DFT results

Q: What does SevenNet-0 (machine-learned potential) give for Ba2ZrSnO6 (R-3) (remark: doubtful)?
A: The energy of mixing ΔE_mix (reference states: BaSnO₃ and BaZrO₃, both in space group R3̄c) is -30.12 meV per atom.